Formula, Case, Method, Result
the reactant complex of the gas-phase protolysis MoH2Cp2 + CH3CH2OH → MoH(CH3CH2O)Cp2 + H2, singlet, ωB97X-D3(BJ), internuclear distance R(H–H) of the bond created by the reaction 1.91 Å; H–H Mayer bond order (bond formed in the reaction) 0.04
transition state of the gas-phase protolysis SiH(N(CH3)2)3 + CH3OH → Si(N(CH3)2)3(OCH3) + H2, singlet path, ωB97X-D3(BJ), d(H–H) of the forming bond 1.17 Å; MBO of the forming H–H bond 0.34